We ran r2SCAN on TaNb2Ru (P4/mmm) and found that its Ta-5d N(E_F) per eV per Ta atom is 0.41, its Nb-4d N(E_F) per eV per Nb atom is 0.36 and its Ru-4d N(E_F) per eV per Ru atom is 0.38. We ran r2SCAN on TiMo2AlC2 (P63/mmc) and found that its Ti-3d N(E_F) per eV per Ti atom is 0.27, its Mo-4d N(E_F) per eV per Mo atom is 1.10, its Al-3p N(E_F) per eV per Al atom is 0.14 and its C-2p N(E_F) per eV per C atom is 0.085. When Ti3PdAl4 (No. 123) is calculated with r2SCAN, the Ti-3d N(E_F) per eV per Ti atom is 1.17, the Pd-4d N(E_F) per eV per Pd atom is 0.18 and the Al-3p N(E_F) per eV per Al atom is 0.22. We ran r2SCAN on LaRh2In4 (No. 62) and found that its La-5d N(E_F) per eV per La atom is 0.81, its La-4f N(E_F) per eV per La atom is 0.090, its Rh-4d N(E_F) per eV per Rh atom is 0.61, its In-5s N(E_F) per eV per In atom is 0.051 and its In-5p N(E_F) per eV per In atom is 0.44. When Y2RuIrGe2 (No. 26) is calculated with r2SCAN, the Y-4d N(E_F) per eV per Y atom is 0.45, the Ru-4d N(E_F) per eV per Ru atom is 0.56, the Ir-5d N(E_F) per eV per Ir atom is 0.27, the Ge-4s N(E_F) per eV per Ge atom is 0.030 and the Ge-4p N(E_F) per eV per Ge atom is 0.30. When ordered LaPd2Ge0.5Si1.5 (No. 115) is calculated with r2SCAN, the La-5d N(E_F) per eV per La atom is 0.74, the La-4f N(E_F) per eV per La atom is 0.085, the Pd-4d N(E_F) per eV per Pd atom is 0.28, the Ge-4s N(E_F) per eV per Ge atom is 0.073, the Ge-4p N(E_F) per eV per Ge atom is 0.29 and the Si-3p N(E_F) per eV per Si atom is 0.50. When SrMg2Ir2B (No. 123) is calculated with r2SCAN, the Sr-4d N(E_F) per eV per Sr atom is 1.13, the Ir-5d N(E_F) per eV per Ir atom is 0.22 and the B-2p N(E_F) per eV per B atom is 0.17. When La2Y3Pt4 (P21/c) is calculated with r2SCAN, the La-5d N(E_F) per eV per La atom is 1.02, the La-4f N(E_F) per eV per La atom is 0.13, the Y-4d N(E_F) per eV per Y atom is 0.88 and the Pt-5d N(E_F) per eV per Pt atom is 0.12. We ran r2SCAN on NiPd3Sn2 (No. 72) and found that its Ni-3d N(E_F) per eV per Ni atom is 0.20, its Pd-4d N(E_F) per eV per Pd atom is 0.12, its Sn-5s N(E_F) per eV per Sn atom is 0.065 and its Sn-5p N(E_F) per eV per Sn atom is 0.22. When Ca2MgGa2 (C2/m) is calculated with r2SCAN, the Ca-3d N(E_F) per eV per Ca atom is 0.52, the Ga-4s N(E_F) per eV per Ga atom is 0.032 and the Ga-4p N(E_F) per eV per Ga atom is 0.97. When Bi (No. 65) is calculated with r2SCAN+rVV10, the Bi-6s N(E_F) per eV per Bi atom is 0.041 and the Bi-6p N(E_F) per eV per Bi atom is 0.44. When Y2P (No. 62) is calculated with r2SCAN, the Y-4d N(E_F) per eV per Y atom is 0.68 and the P-3p N(E_F) per eV per P atom is 0.076.